{"compound": "monoclinic TaMo3N4", "space_group": "P2/m", "system": "+2.25% uniaxial strain along [001]", "method": "DFT-LDA", "calculated energy band gap [eV]": 0.00}
{"compound": "trigonal BeZn5S5Te", "space_group": "P3m1", "method": "DFT (PBE)", "average volume per atom [A^3/atom]": 20.6}
{"compound": "K2PdC2", "space_group": "P-3m1", "system": "on the lattice of Rb2PdC2", "method": "r2SCAN meta-GGA", "Hill-averaged shear modulus GH [GPa]": 13.13, "aggregate Young's modulus Y (VRH) [GPa]": 33.71, "elastic stiffness c11 [GPa]": 26.09, "elastic stiffness c12 [GPa]": 7.55, "elastic stiffness c13 [GPa]": 5.55}
{"compound": "tetragonal CdMgCl4", "space_group": "I-4", "method": "DFT (PBE)", "remark": "doubtful", "directionally averaged hole effective mass (harmonic mean) [m_0]": 3.008}
{"compound": "ZrO2", "space_group": "P42/nmc", "method": "PBE0@PBE", "calculated energy band gap [eV]": 6.81, "expt.": "band gap = 5.8 eV (tetragonal)"}
{"compound": "B2 MgY", "space_group": "Pm-3m", "method": "DFT (PBEsol)", "density of states within about 0.2 eV of the Fermi energy [states/eV per atom]": 1.257, "average vF [10⁵ m/s]": 2.964, "melting temperature [K]": 1088, "expt.": "melting point = 935 °C (CsCl type, incongruent, peritectic)"}
{"compound": "orthorhombic Fe2CuAl", "space_group": "Pmmm", "method": "RPBE", "density of states within about 0.2 eV of the Fermi energy [states/eV per atom]": 0.499, "average vF [10⁵ m/s]": 3.872, "spin polarization near the Fermi level [%]": -27.37, "maximum site-projected spin moment [Bohr magnetons]": 2.264}
{"compound": "FeAsO3", "space_group": "R3m", "method": "DFT (PBEsol)", "remark": "not the ground state", "ΔEf [eV per atom]": -1.14}
{"compound": "TiSiO4", "space_group": "C2", "system": "+2% biaxial strain in the (010) plane", "method": "DFT (PBEsol)", "remark": "doubtful", "directionally averaged hole effective mass (harmonic mean) [m_0]": 1.981}
{"compound": "Ba2HfSi2O8", "space_group": "P4bm", "method": "DFT-LDA", "crystallographic density Dx [g/cc]": 5.577, "mean nearest-neighbour (NN) spacing [Å]": 1.816, "unit cell dimension a [Å]": 8.680, "unit-cell parameter c [Å]": 5.038, "mean first-shell distance at the Hf site [Å]": 1.861}
{"compound": "rhombohedral Pb2SnCd2S5", "space_group": "R3m", "method": "DFT (PBEsol)", "remark": "doubtful", "electron band mass [m_0]": 0.19}
{"compound": "tetragonal dimolybdenum nitride", "system": "-1.5% biaxial strain in the (001) plane", "method": "DFT (PBEsol)", "density of states within about 0.2 eV of the Fermi energy [states/eV per atom]": 0.659, "total energy per atom referenced to zero strain [meV per atom]": 10.16, "average of the two in-plane principal stresses (tension taken as positive) [GPa]": -9.461}
{"compound": "gallium telluride (GaTe)", "system": "two-dimensional (2D) nanosheet, +1.5% biaxial strain in its plane", "method": "r2SCAN meta-GGA", "remark": "without LO-TO splitting", "highest phonon wavenumber at q = 0 (without LO–TO splitting) [cm^-1]": 281}
{"compound": "CdZnTe2", "space_group": "P-4m2", "system": "-1% uniaxial strain along [100]", "method": "MACE-MPA-0 (machine-learned potential)", "average volume per atom [A^3/atom]": 33.0}
{"compound": "51R-SiC", "space_group": "R3m", "method": "DFT (PBEsol)", "unit cell dimension a [Å]": 3.079, "unit-cell parameter c [Å]": 128.4, "crystallographic density Dx [g/cc]": 3.221, "mean nearest-neighbour (NN) spacing [Å]": 1.885, "minimum nearest-neighbour distance for Si [Å]": 1.884, "expt.": "a = 3.073 Å (51R(1), hexagonal axes), density = 3.218 g/cm³ (51R, 300 K)"}
{"compound": "Cd3ZnSeTe3", "space_group": "R3m", "method": "PET-MAD-S 1.6 (machine-learned potential)", "Hill-averaged shear modulus GH [GPa]": 13.93, "aggregate Young's modulus Y (VRH) [GPa]": 37.58, "elastic stiffness c11 [GPa]": 64.38, "elastic stiffness c12 [GPa]": 30.20, "elastic stiffness c13 [GPa]": 27.38, "elastic stiffness c33 [GPa]": 75.10}
{"compound": "carbon (C)", "system": "two-dimensional (2D) nanosheet, +1.6% biaxial strain in its plane", "method": "AM05", "lowest optical-branch frequency at the BZ center (negative for an imaginary mode) [cm^-1]": 819.1}
{"compound": "beta-gallium selenide", "space_group": "P63/mmc", "system": "+1.12% shear strain between [1-100] and [0001]", "method": "PBE+D3(BJ)", "remark": "doubtful", "static relative permittivity": 10.2, "expt.": "unstrained GaSe (hexagonal, P63/mmc): static permittivity = 6.18 (along c)"}
{"compound": "W2Se3S", "system": "two-dimensional (2D) nanosheet, +1% uniaxial strain along a shortest lattice vector", "method": "HSE06@PBE", "calculated minimum direct band gap [eV]": 2.027}
{"compound": "orthorhombic LaPt2GeSn", "space_group": "Pmm2", "method": "PET-MAD-S 1.6 (machine-learned potential)", "ΔEf [eV per atom]": -0.98}
{"compound": "tetragonal LuNi2Si2", "space_group": "I4/mmm", "method": "MACE-MPA-0 (machine-learned potential)", "ΔEf [eV per atom]": -0.84}
{"compound": "L11 NiCu", "system": "-2.4% uniaxial strain along [1-100]", "method": "rev-vdW-DF2", "remark": "doubtful", "density of states within about 0.2 eV of the Fermi energy [states/eV per atom]": 0.772}
{"compound": "cubic Gd3Ni6Al2", "space_group": "Im-3m", "method": "PBE+U", "calculated E_CBM − E_VBM over the mesh k-points only (may exceed the true Eg, taken as 0 if below 0.1 eV) [eV]": 0.00}
{"compound": "trigonal Pb2Ge5C", "space_group": "P3m1", "method": "MACE-MPA-0 (machine-learned potential)", "elastic stiffness c44 [GPa]": 15.79}